Calculated properties

Task: estimate the RPBE//r²SCAN+rVV10 result for the reaction O-H* + Si2Cl6 → O-Si(SiCl3)Cl2* + HCl (first ligand exchange; SiCl3 = trichlorosilyl) on amorphous SiO$_2$ surface with an OH density of 4.1 nm⁻² (cell cross-section 1.45 nm² parallel to the surface) (remark: not checked against measurements; one patch of a glass that a learned potential made).
Answer: energy of adsorption before reaction, with negative values for bound states 0.47 eV, energy change on going from the separated reactants to the separated products 0.37 eV, reaction energy at the most stable site found, from separated reactants to separated products 0.09 eV, energy of reaction from isolated reactants to adsorbed products, before any product desorbs 0.26 eV and desorption energy of the volatile product 0.11 eV

Q: What does r²SCAN+rVV10 give for the etch step (*Ge)(*GeH)2GeH + HCl(g) → (*Ge)(*GeH)2GeCl + H2(g) (HCl replacing H) on (110) surface of germanium with every outermost atom terminated by a single hydrogen atom (computational cell spanning 1.36 nm² in the surface plane) (remark: not checked against measurements)?
A: The energy change on adsorption of the intact reactant (negative if bound) is -0.15 eV and the ΣE(isolated products) − ΣE(isolated reactants) is -0.73 eV.

Task: estimate the rev-vdW-DF2//r²SCAN+rVV10 result for the etch step (*Si)3Si(OH) + H2O(g) → (*Si)2Si(OH)2 + *SiH (H2O breaking the Si-Si back bond) on (111) surface of silicon with every outermost atom terminated by a single hydrogen atom (computational cell spanning 1.15 nm² in the surface plane) (remark: not checked against measurements).
Answer: energy change on adsorption of the intact reactant (negative if bound) -0.44 eV and energy of the product state with respect to the non-interacting reactants -0.10 eV

Q: What does rev-vdW-DF2//r²SCAN+rVV10 give for the etch step (*Ge)2(*SiH)GeF + HF(g) → (*Ge)(*SiH)GeF2 + *GeH (HF breaking the Ge-Ge back bond) on (100)-(2×1) Si$_{0.5}$Ge$_{0.5}$ with one H on each dimer atom (simulation cell with a 1.22 nm² cross-section parallel to the surface) (remark: not checked against measurements; one random arrangement of the alloy)?
A: The energy of adsorption before the reaction step (negative if bound) is -0.50 eV and the reaction energy ΔE$_r$ from the isolated reactants to the product is 0.02 eV.

Task: estimate the rev-vdW-DF2//r²SCAN+rVV10 result for the reaction HfCl4 → HfCl3* + Cl* (dissociative adsorption) on bare Mo(110) (1.12 nm² cell) (remark: not checked against measurements).
Answer: energy of adsorption before reaction, with negative values for bound states -2.88 eV, overall reaction energy, from the separated reactants to the product -2.85 eV and energy of the product at the best site found, relative to the separated reactants -2.90 eV

Q: What does HSE06-D3(BJ)//r²SCAN+rVV10 give for the reaction AlMe3 → AlMe2* + Me* (dissociative adsorption) on bare monoclinic HfO2(-111) (calculated in a cell of 1.31 square nanometers) (remark: not checked against measurements)?
A: The energy change on reactant adsorption (adsorbed minus separated) is -2.49 eV and the ΔE from reactants at infinite separation to product is -2.32 eV.

Q: What does rev-vdW-DF2//r²SCAN+rVV10 give for the etch step (*N)2(*NH)Si(OH) + HF(g) → (*N)2SiF(OH)···*NH2 (HF adding across the Si-N back bond (to *NH), with a neighbouring group of the surface as the proton's relay) on β-Si3N4(0001) with 6.0 OH and 6.0 NH per nm² (1.50 nm² cell) (remark: not checked against measurements; the surface is metastable, as it has a lower form)?
A: The energy change on adsorption of the intact reactant (negative if bound) is -0.51 eV, the energy of the product state with respect to the non-interacting reactants is 0.39 eV and the product energy relative to the separated reactants at the best site found is 0.36 eV.

Q: What does ωB97M-V//r²SCAN+rVV10 give for the etch step HBr(g) → Br (on 1 In) + H (on 1 As) (HBr splitting its H-Br bond, starting over In and As) on clean InAs(110) surface (simulation cell with a 1.57 nm² cross-section parallel to the surface) (remark: not checked against measurements)?
A: The energy of adsorption before the reaction step (negative if bound) is -0.41 eV and the reaction energy ΔE$_r$ from the isolated reactants to the product is -1.48 eV.

Task: estimate the rev-vdW-DF2//r²SCAN+rVV10 result for the reaction SiH4(g) → SiH3* + H* (dissociative adsorption; SiH3 goes to the P atom and H to the Ge atom) at the two atoms of one dimer (bare Ge and bare P) on clean Ge(001)-2×1 (2.56 nm² cell) (remark: not checked against measurements).
Answer: energy of adsorption before reaction, with negative values for bound states -0.30 eV and overall reaction energy, from the separated reactants to the product -1.10 eV

Task: estimate the HSE06-D3(BJ)//r²SCAN+rVV10 result for the reaction Zn(CH3)2(g) → ZnCH3* + CH3* (dissociative adsorption; ZnCH3 goes to the P atom and CH3 to the Ga atom) at the two atoms of one dimer (bare Ga and bare P) on clean GaP(001)-(2×4) in the mixed-dimer model (cell cross-section 2.36 nm² parallel to the surface) (remark: not checked against measurements).
Answer: energy of adsorption before reaction, with negative values for bound states -0.67 eV and overall reaction energy, from the separated reactants to the product -1.55 eV

Task: estimate the r²SCAN+rVV10 result for the reaction RuCp2 → Ru(C5H5)* + C5H5* (dissociative adsorption) on W(110) clean surface (cell cross-section 1.13 nm² parallel to the surface) (remark: not checked against measurements).
Answer: energy of adsorption before reaction, with negative values for bound states -1.20 eV and overall reaction energy, from the separated reactants to the product -5.02 eV

Task: estimate the ωB97M-V//r²SCAN+rVV10 result for the reaction O-GaMe2* + O3 → O-GaMe(OOOMe)* (oxidant's insertion; following O-H* + GaMe3 → O-GaMe2* + CH4; the grafted Ga is bonded to one O and one OH of the surface) on hydroxylated β-Ga2O3(010), with 5.8 terminal OH and 5.8 bridging OH per nm² (1.37 nm² cell) (remark: not checked against measurements; an electron probably moves on adsorption; the surface has already gained unpaired spins).
Answer: energy of adsorption before reaction, with negative values for bound states -0.45 eV

Q: What does ωB97M-V//r²SCAN+rVV10 give for the etch step HCl(g) → Cl (on 1 Ti) + H (on 1 O) (HCl splitting its H-Cl bond, starting over Ti and O) on hydroxylated anatase TiO2(001), with 4.7 terminal OH per nm² (1.28 nm² cell) (remark: not checked against measurements)?
A: The energy of adsorption before the reaction step (negative if bound) is -0.27 eV and the reaction energy ΔE$_r$ from the isolated reactants to the product is -0.43 eV.

Task: estimate the RPBE//r²SCAN+rVV10 result for the ligand transfer F* + BCl3 → Cl* + BFCl2, which hands Cl to the added Al atom (originally bonded to 5 F) on α-AlF$_3$(01-12) with one extra AlF$_3$ formula unit (simulation cell with a 1.92 nm² cross-section parallel to the surface) (remark: not checked against measurements).
Answer: energy of adsorption before the reaction step (negative if bound) 0.17 eV, energy change of reaction, separated reactants to products after desorption -0.24 eV, energy of reaction from the isolated reactants to the adsorbed products, without desorption -0.08 eV and energy to desorb the gaseous product -0.15 eV

Q: What does rev-vdW-DF2//r²SCAN+rVV10 give for the reaction SiH4(g) → SiH3* + H* (dissociative adsorption; SiH3 goes to the Sb atom and H to the Si atom) at the two atoms of one dimer (bare Si and bare Sb) on clean Si(001)-(2×1) (cell cross-section 2.36 nm² parallel to the surface) (remark: not checked against measurements)?
A: The energy of adsorption before reaction, with negative values for bound states is -0.28 eV and the energy of the product at the best site found, relative to the separated reactants is -0.68 eV.

Q: What does RPBE//r²SCAN+rVV10 give for the ligand transfer F* + Si(CH3)3(NMe2) → NMe2* + SiF(CH3)3, which hands NMe2 to a top Zr atom (originally bonded to 6 F) on β-phase ZrF$_4$(100) (simulation cell with a 1.54 nm² cross-section parallel to the surface) (remark: not checked against measurements)?
A: The energy of adsorption before the reaction step (negative if bound) is 0.31 eV, the energy change of reaction, separated reactants to products after desorption is -0.03 eV, the energy of reaction from the isolated reactants to the adsorbed products, without desorption is 0.61 eV and the energy to desorb the gaseous product is -0.64 eV.

Q: What does RPBE//r²SCAN+rVV10 give for the reaction In(CH3)3(g) + H* → In(CH3)2* + CH4(g) (exchange with a surface group; the molecule's C atom bonds to the surface group's H atom, and the rest of the molecule stays on the surface) at a surface N adatom on 2×2-reconstructed InN(0001) surface with N adatoms and H coverage (cell cross-section 1.30 nm² parallel to the surface) (remark: not checked against measurements)?
A: The energy of adsorption before reaction, with negative values for bound states is 0.54 eV, the energy change on going from the separated reactants to the separated products is -0.43 eV, the energy of reaction from isolated reactants to adsorbed products, before any product desorbs is -0.34 eV and the desorption energy of the volatile product is -0.09 eV.

Q: What does HSE06-D3(BJ)//r²SCAN+rVV10 give for the reaction H2(g) + C2H5* → H* + C2H6(g) (exchange with a surface group; the molecule's H atom bonds to the surface group's C atom, and the rest of the molecule stays on the surface) at a surface Ga atom on otherwise uncovered (11-20) surface of GaN (neighbouring N atom carrying H, lateral cell area 1.14 nm²) (remark: not checked against measurements)?
A: The energy of adsorption before reaction, with negative values for bound states is -0.17 eV, the energy change on going from the separated reactants to the separated products is -0.03 eV, the energy of reaction from isolated reactants to adsorbed products, before any product desorbs is -0.46 eV and the desorption energy of the volatile product is 0.43 eV.

Task: estimate the RPBE//r²SCAN+rVV10 result for the reaction SiH2Cl2(g) → SiHCl2* + H* (dissociative adsorption) at the two atoms of one dimer (bare Si and bare Si) on clean Si(001)-2×1, with one As atom in the nearest like top site that isn't bonded to the site (2.36 nm² cell) (remark: not checked against measurements).
Answer: energy of adsorption before reaction, with negative values for bound states 0.13 eV and overall reaction energy, from the separated reactants to the product -1.68 eV

Task: estimate the ωB97M-V//r²SCAN+rVV10 result for the reaction SiH2Cl2(g) → SiH2Cl* + Cl* (dissociative adsorption; SiH2Cl goes to the C atom and Cl to the Si atom) at two bonded surface atoms (bare Si and bare C) on otherwise hydrogen-covered 4H-SiC(11-20) (cell cross-section 1.07 nm² parallel to the surface) (remark: not checked against measurements).
Answer: energy of adsorption before reaction, with negative values for bound states -0.54 eV and overall reaction energy, from the separated reactants to the product -2.65 eV

Task: estimate the r²SCAN+rVV10 result for the etch step *Zr + *OH + HBr(g) → *Zr-Br + H2O(g) (HBr turning OH into H2O; once the site has reacted with 1 HBr) on adsorbate-free m-ZrO$_2$(-111) (simulation cell with a 1.33 nm² cross-section parallel to the surface) (remark: not checked against measurements).
Answer: energy of adsorption before the reaction step (negative if bound) -0.44 eV, energy change of reaction, separated reactants to products after desorption -0.33 eV, energy of reaction from the isolated reactants to the adsorbed products, without desorption -0.87 eV and energy to desorb the gaseous product 0.54 eV

Q: What does ωB97M-V//r²SCAN+rVV10 with a CCSD(T) cluster correction give for the reaction H2(g) + Cl* → H* + HCl(g) (exchange with a surface group; the two bonds swap partners) at a surface Sn atom next to Ge on chlorine-covered germanium (001) 2×1 surface (cell cross-section 2.56 nm² parallel to the surface) (remark: not checked against measurements)?
A: The energy of adsorption before reaction, with negative values for bound states is -0.05 eV, the energy change on going from the separated reactants to the separated products is 0.61 eV, the energy of reaction from isolated reactants to adsorbed products, before any product desorbs is 0.43 eV and the desorption energy of the volatile product is 0.18 eV.

Q: What does rev-vdW-DF2//r²SCAN+rVV10 give for the ligand transfer F* + SiCl3(CH3) → Cl* + SiFCl2(CH3), which hands Cl to a top Al atom (originally bonded to 2 O and 2 F) on amorphous Al$_2$O$_3$ surface with an F coverage of 7.2 nm⁻² (simulation cell with a 1.11 nm² cross-section parallel to the surface) (remark: not checked against measurements; one patch of a glass that a learned potential made; the surface is metastable, as it has a lower form)?
A: The energy of adsorption before the reaction step (negative if bound) is -0.60 eV, the energy change of reaction, separated reactants to products after desorption is -0.22 eV, the energy of reaction from the isolated reactants to the adsorbed products, without desorption is -0.62 eV and the energy to desorb the gaseous product is 0.40 eV.

Task: estimate the rev-vdW-DF2//r²SCAN+rVV10 result for the ligand transfer O* + Hhfac → O-H* + hfac*, which hands hfac to a top Mo atom (originally bonded to 6 O) on bare (010) surface of α-MoO$_3$ (simulation cell with a 1.29 nm² cross-section parallel to the surface) (remark: not checked against measurements; the slab may be too thin).
Answer: energy of adsorption before the reaction step (negative if bound) -0.30 eV